First-principles data

[WC] GaAlN2 [Pmn21, no. 31], -1.2% uniaxial strain along [100]: hole effective mass mh* harmonically averaged over directions = 0.567 m₀
[SCAN] Mo2S3Se, ultrathin sheet, -0.75% uniaxial strain along a shortest lattice vector (remark: doubtful): hole effective mass mh* harmonically averaged over directions = 3.135 m₀
[r2SCAN+D3(BJ)] CuC5N3H4S [P21, no. 4], at 6 GPa (remark: doubtful): hole effective mass mh* harmonically averaged over directions = 1.536 m₀
[TPSS] BiSbTe3, sheet: hole effective mass mh* harmonically averaged over directions = 0.739 m₀
[r2SCAN+D4] InGa3Se3S [P3m1, no. 156]: hole effective mass mh* harmonically averaged over directions = 0.301 m₀
[DFT (r2SCAN)] BaSrTi2O6 (BST 50/50) [Fm-3m, no. 225] (remark: doubtful): hole effective mass mh* harmonically averaged over directions = 1.151 m₀
[DFT (PBE)] InGa2Al3Sb6 [P31m, no. 157], -3.6% uniaxial strain along [0001], other dimensions held (remark: doubtful: the gap is so narrow that the bands may be inverted): hole effective mass mh* harmonically averaged over directions = 1.413 m₀
[AM05] K2Te [Fm-3m], +4.5% shear strain between [001] and [110] (remark: doubtful): hole effective mass mh* harmonically averaged over directions = 2.442 m₀
[DFT (r2SCAN)] Sc2GaAlO6 [P-6m2]: hole effective mass mh* harmonically averaged over directions = 1.157 m₀
[PBE+U] LiMn2N2F2 [Cm, no. 8] (remark: not the ground state): hole effective mass mh* harmonically averaged over directions = 6.707 m₀, largest single-site spin moment (m_max) = 4.091 μB
[DFT (PBE)] GeSiN2O [Cc, no. 9], +0.5% biaxial strain in the (100) plane (remark: doubtful): hole effective mass mh* harmonically averaged over directions = 5.715 m₀
[DFT (r2SCAN)] rock-salt baria, at 1 GPa: hole effective mass mh* harmonically averaged over directions = 1.018 m₀